We ran DFT (PBE) on HfZrO4 in P-4m2 (-0.75% biaxial strain in the (001) plane) and found that its E(ε) − E(0) is 2.257 meV per atom and its average in-plane stress (σxx + σyy)/2 (tensile > 0) is -4.313 GPa. When hexagonal molybdenum mononitride in P6_3/mmc (uniaxial strain ε = +0.8% along [0001]) is calculated with SevenNet-0 (machine-learned potential), the E(ε) − E(0) is 1.311 meV per atom and the uniaxial tensile stress (negative in compression) is 5.184 GPa.